amorphous ternary oxide containing indium and gallium in a mole ratio of 1 to 5, In atom (bonded to 6 O; 2.98 Å from the defect) at interstitial H (charge +1; as a hydroxyl; nearest metals Ga at 2.4 Å, Ga at 2.5 Å, In at 2.5 Å, Ga at 2.8 Å and Ga at 2.9 Å); HSE06 on r2SCAN geometries (remark: such values missed their lab check, which had only other elements; a learned potential made the glass); ¹¹⁵In NQCC (C_Q): 293 MHz
gas-phase dissociation AlMe2(nPr)⁻ → AlMe(nPr) + CH3⁻; ωB97M-V//ωB97X-D3(BJ) (remark: not checked against measurements; the ion is at best metastable); ΔE of dissociation at 0 K: 3.46 eV
Y-doped polar orthorhombic ZrO2 (Pca2₁) with Y on 6.25% of cation sites and charge-compensating vacancies on 1.56% of O sites, (111) film, +1% biaxial strain, one Zr30Y2O63 SQS, lowest-barrier unconstrained switching path found, 32 f.u.; r2SCAN+rVV10; V_TS per cation: 34.47 Å3; calculated bandgap energy (at the transition state): 4.04 eV
the Σ5 (310)[001] symmetric tilt grain boundary in rock-salt ZrN; r2SCAN + Landauer transport (remark: this method missed its lab check on pure metals' clean boundaries; may not be converged); AR: 1.31 fΩ m²; R̄: 58.8 %; Landauer conductance per unit area: 0.4483 ×10¹⁵ S/m²
one Cl atom replacing one O atom in amorphous In-Ga-Zn oxide (In:Ga:Zn atomic ratio 2:1:1), O site originally coordinated by Ga (1.84 Å), Zn (1.86 Å) and In (2.14 Å), E_F at the CBM, referenced to ½Cl2 and ½O2; DD-PBE0 (remark: a learned potential made the glass; not checked against measurements; one site in one model); defect formation energy, q = -1: 2.24 eV
unsupported 6-cation-layer (001) slab cleaved from ferroelectric o-ZrO2 (Pca21), polar axis along c, uptake of 1 NH3 per face per 27 Å² cell, face polarity as cut; r2SCAN+rVV10 (remark: not checked against measurements; the film left that phase as it relaxed, and what it became depends on the search; sensitive to the arrangement of H; the k-mesh can miss a band edge); ionization energy at the positive polar face: 5.48 eV; ionization energy (IE) at the face with negative polarization charge: 5.48 eV; electron affinity χ of the positively poled surface: 1.58 eV; χ (P⁻ surface): 1.58 eV; calculated bandgap energy (counting any surface states): 3.90 eV
gas-phase reaction InBr2 → InBr + Br; PBE0-D3(BJ); d_reactant(In-Br), leaving ligand: 2.501 Å; total WMBO to the leaving ligand: 1.01; relaxed force constant of the bond that breaks: 146 N/m; Bader charge of the leaving ligand in the reactant: -0.49 e; electronic dissociation energy to unrelaxed fragments: 166 kJ/mol
interstitial O in a stack of amorphous HfO2 between TiN(001) electrodes, 6.3 Å from the electrode's outer plane at interface 1, in the amorphous HfO2, 8.6×10¹³ per cm²; LAK (remark: one site in one model; includes a wider rearrangement of the stack; a lone defect's would differ; only one void was searched; not checked against measurements); formation energy with the electron reservoir at the electrode Fermi level and O2 molecules as the atomic reservoir: -3.91 eV
free pair of neutral magnesium and nickel atoms, lowest potential curve found, separated-atom asymptote set to zero; scalar-relativistic CCSD(T) (remark: not checked against measurements; less sure, as one determinant describes the pair poorly); potential energy of interaction with the atoms 1.2 Å apart: 20.32 eV
a-SiO2 slab with 4.1 surface OH per nm², reaction O-H* + Ru(dmbd)(CO)3 → O-Ru(CO)3(dmbd·H)* (Ru(dmbd)(CO)3 = tricarbonyl(2,3-dimethylbutadiene)ruthenium) at a full inhibitor layer of acetic acid (bound by AcOH + OH* → C2H3O2* + H2O; 3.4 per nm²), less one molecule per cell,, 1.45 nm² supercell; optB88-vdW//r2SCAN+rVV10 (remark: not checked against measurements; one patch of a glass that a learned potential made; the slab has a lower form); E_TS relative to the separated reactants: 0.36 eV; ΔE‡ (from the adsorbed state): 1.33 eV; E(adsorbed products) − E(separated reactants): -0.71 eV
copper (100) surface, bare before adsorption, with 7.9 × 10¹⁴ I atoms/cm² adsorbed, 1.01 nm² surface cell; r2SCAN+rVV10 (remark: a rebuilt layer, which a real surface needn't reach; from a provisional projection); baseline mean ICOHP per surviving Cu–Cu back bond, prior to modification, surface Cu that goes on to bond 1 added I: -0.88 eV; mean ICOHP of the intact Cu–Cu back bonds after modification, for surface Cu bonded to 1 added I: -0.84 eV
pseudomorphic Re on Ta(110); rev-vdW-DF2 (remark: the same calculation in r2SCAN+rVV10 missed its lab check on wetting); wetting energy per atom for monolayer 1 (relative to unstrained bulk metal, negative if wetting is favorable): 0.11 eV; energy per atom to add ML 2, referenced to strain-free bulk metal: 0.61 eV; energy per atom to add ML 3, referenced to strain-free bulk metal: 0.16 eV; change in surface free energy from the first ML at 0 K, with the metal chemical potential set to the bulk metal: 0.23 J/m^2; E_b(1 ML) = (E_slab + N E_atom − E_ML/slab)/N: 7.97 eV; E_buried − E_overlayer per film atom, for the first monolayer under the top substrate layer: -0.39 eV
Rh(CH2CHCH2) on Si-terminated RhSi(011) in the MnP structure, indexed with b < a < c; RPBE//rev-vdW-DF2 (remark: the same calculation in rev-vdW-DF2 missed its lab check); energy of formation from Rh(s), CH4(g) and H2(g): 2.82 eV
amorphous 2:1:3 indium-gallium-zinc oxide, O atom (neighbours Zn at 2.02 Å (which has 4 O), In at 2.21 Å (5 O), In at 2.21 Å (4 O), In at 2.23 Å (6 O); 3.27 Å from the defect) at an O vacancy (charge +1; the missing O was bonded to 2 In and 2 Zn; nearest metals Zn at 2.0 Å, In at 2.0 Å, In at 2.4 Å, Zn at 2.8 Å and In at 3.4 Å); HSE06 on r2SCAN geometries (remark: a learned potential made the glass; it may ionize in a larger cell; this form is never the stable one in HSE06); s-projected atomic spin population (PAW sphere): 0.012 electrons; n_p↑ − n_p↓ within the atomic PAW sphere: 0.054 electrons
H-terminated Si(001)-(2×1) except at the reaction site, reaction Ge2H6(g) → GeH3* + GeH3* (dissociative adsorption; GeH3 goes to the Ge atom and GeH3 to the Si atom) at neighbouring atoms of two dimers in one row (bare Si and bare Ge), 2.36 nm² surface cell; HSE06-D3(BJ)//r2SCAN+rVV10 (remark: r2SCAN+rVV10 missed its lab check on barriers); transition-state energy relative to the adsorbed state: 0.59 eV; E_TS relative to separated reactants: -0.13 eV; barrier for the reverse reaction: 2.70 eV
the reaction Al(CH3)2* + MoCl4* → Al(CH3)2Cl* + MoCl3* on Mo(110); optB88-vdW//rev-vdW-DF2 (remark: this method puts whole depositions too far uphill); ΔE_r (each adsorbed species calculated separately): 0.64 eV
amorphous ternary oxide containing indium and zinc in a mole ratio of 1 to 1, O atom (bonded to 3 In; 3.43 Å from the defect) at an O vacancy holding one H (charge +1; as H on metal; the missing O was bonded to 4 In; nearest metals In at 2.1 Å, In at 2.2 Å, In at 2.8 Å, Zn at 3.2 Å and In at 3.2 Å); HSE06 on r2SCAN geometries (remark: such values missed their lab check; a learned potential made the glass; includes a lasting rearrangement of the glass); nuclear quadrupole coupling constant C_Q of ¹⁷O: 5.90 MHz
slab model of the monoclinic HfO2 (-101) surface (P21/c, free-standing, 16 cation layers), clean slab; r2SCAN+rVV10 (remark: this method missed its lab check); interlayer relaxation between cation layers 1 and 2 relative to the bulk (numbered from the surface, averaged over both faces): -9.1 %; interlayer relaxation between cation layers 2 and 3 relative to the bulk (numbered from the surface, averaged over both faces): -0.8 %; interlayer relaxation between cation layers 3 and 4 relative to the bulk (numbered from the surface, averaged over both faces): 0.9 %; interlayer relaxation between cation layers 4 and 5 relative to the bulk (numbered from the surface, averaged over both faces): -0.6 %; interlayer relaxation between cation layers 5 and 6 relative to the bulk (numbered from the surface, averaged over both faces): -0.2 %; interlayer relaxation between cation layers 6 and 7 relative to the bulk (numbered from the surface, averaged over both faces): 0.0 %
HfZrO4 (Pc), W on Hf's site, net spin 1 μB at charge -3 and 0 μB at charge -4; HSE06; (3−/4−) thermodynamic transition level above the valence band edge: 5.37 eV; (3−/4−) thermodynamic transition level below the conduction band edge: 0.25 eV
aqueous cleavage of the Si-C bond of Si(OH)3-CH2Cl (a cluster model of a low-k film, as made or after a plasma) by acid hydrolysis with H3O⁺, 3 additional explicit waters, etchant concentration 1 mol/L, associative mechanism, alternative to the lowest-energy path located; ωB97M-V/SMD//B3LYP-D4 (remark: this method missed its lab check; probably too high, as the hydronium must stay beside the bond); ΔG‡(25 °C, largest rise from reactants or any earlier minimum): 202.9 kJ/mol
gas-phase dissociation [(LiCl)2]⁻ (rearranged) → LiCl⁻ + LiCl; ωB97M-V//ωB97X-D3(BJ) (remark: not checked against measurements; the ion is at best metastable); ΔE of dissociation at 0 K: 1.70 eV
2nd intermediate of Si-O scission in SiO2 wet etching (etchant NH3, water solvent, cluster model SiF3-OSiH3), 3 further explicit waters, etchant at 1 mol/L, associative path; at this point: adduct; B3LYP-D4/C-PCM; Si–O distance to the leaving group: 1.720 Å; Si-N bond length (entering group): 1.946 Å; angle subtended at the central atom by the added group and the leaving group: 177 °
gas-phase reaction WF4 + SiH4 → WHF3 + SiH3F; r2SCAN-D4//PBE0-D3(BJ) (remark: not checked against measurements; the products need a change of spin; oxidative addition wasn't searched); ΔH‡ (298 K), one step, relative to separated reactants: 42.3 kJ/mol
gas-phase dissociation CuCp(NCMe) → Cu(NCMe) + Cp, NCMe: acetonitrile; PBE0-D3(BJ)//ωB97X-D3(BJ) (remark: not checked against measurements); ΔE_diss(0 K): 3.33 eV
dissociative (e,2e) ionization of gas-phase FeBr2(CO)2 to CO⁺ and neutral FeBr2(CO); r2SCAN-D4//ωB97X-D3(BJ) (remark: not checked against measurements); thermochemical threshold E_th(0 K): 14.67 eV
amorphous 10:1:1 indium-gallium-zinc oxide, O atom (neighbours In at 2.06 Å (which has 5 O), In at 2.09 Å (6 O), In at 2.10 Å (5 O)), defect-free quenched configuration #1; r2SCAN (remark: not checked against measurements; a learned potential made the glass); initial-state contribution to the O 1s binding energy shift from the average over O atoms in the defect-free film: -0.02 eV
tetragonal (P42/nmc) phase of HfO2 doped with Ca on 3.12% of cation sites, with 1.56% of the O sites vacant for charge compensation, lattice-matched to the polar phase's (111) plane under -1% biaxial strain, own minimum-energy orientation, cation disorder from a single Hf31CaO63 SQS; PBEsol (remark: the same calculation in r2SCAN+rVV10 missed its lab check; the tetragonal cell is distorted, and is tetragonal only on average); one third of the trace of the static dielectric tensor at fixed strain: 32.3; out-of-plane static permittivity at fixed strain, fourfold axis about 55° from the film normal: 36.8; minimum principal value of the static relative permittivity tensor at fixed strain: 22.7; intermediate principal component of the static permittivity tensor (clamped): 32.3; largest principal static dielectric constant at fixed strain: 41.9
the aqueous cleavage of the Ge-O bond of GeF3-OSiH3 (a cluster model of SiGe's oxide) by HF with H3O⁺, 3 further explicit waters, etchant at 1 mol/L, its parts already together, associative path; r2SCAN-D4/SMD//B3LYP-D4 (remark: this method missed its lab check; the vibrations don't confirm a saddle); ΔG(TS4) vs. separated reactants (Ge–O cleavage, 25 °C): 5.5 kJ/mol
polar orthorhombic (Pca21) ZrO2 with Ce on 18.8% of the cation sites, stress-free, one quasi-random Zr26Ce6O64 cell; r2SCAN+rVV10; one third of the trace of the static dielectric tensor at fixed strain: 30.8; clamped static relative permittivity along a (long axis): 24.1; ε_b at fixed strain (static): 30.1; ε_33^S (static, polar axis c): 38.2
α-Al2O3, Ge substitutional on Al; DD-RSH-CAM; nearest-neighbor Ge-O distance (charge state +1): 1.83 Å; off-center displacement of Ge (charge state +1): 0.02 Å; nearest-neighbor Ge-O distance (charge state -1): 2.06 Å; off-center displacement of Ge (charge state -1): 0.28 Å; nearest-neighbor Ge-O distance (charge state -3): 2.05 Å; off-center displacement of Ge (charge state -3): 0.68 Å
zincblende BAs, Fe substitutional on B, charge-neutral paramagnetic centers with 1 unpaired electron, N_def = 1×10^20 cm^-3; r2SCAN + T-matrix and Boltzmann transport (remark: this method missed its lab check; leaves out scattering by the defect's spin or reorientation; rough, as its spin state depends on the k-points); mean rate of pure mass-difference scattering of phonons by defects at 1.5 THz: 0.089 ns⁻¹; mean rate of pure mass-difference scattering of phonons by defects at 2 THz: 0.32 ns⁻¹; mean rate of pure mass-difference scattering of phonons by defects at 3 THz: 2.4 ns⁻¹; mean rate of pure mass-difference scattering of phonons by defects at 4 THz: 17 ns⁻¹; mean rate of pure mass-difference scattering of phonons by defects at 6 THz: 16 ns⁻¹; mean rate of pure mass-difference scattering of phonons by defects at 8 THz: 7.3 ns⁻¹
free pair of neutral boron and indium atoms, vs. E_cm, classical scattering on the repulsive part of V(r), lowest state found; scalar-relativistic PBE0 (remark: not checked against measurements); diffusion cross-section Q⁽¹⁾ at E = 100 eV: 2.56 Å²; diffusion cross-section Q⁽¹⁾ at E = 300 eV: 1.44 Å²; diffusion cross-section Q⁽¹⁾ at E = 1000 eV: 0.671 Å²; diffusion cross-section Q⁽¹⁾ at E = 3000 eV: 0.285 Å²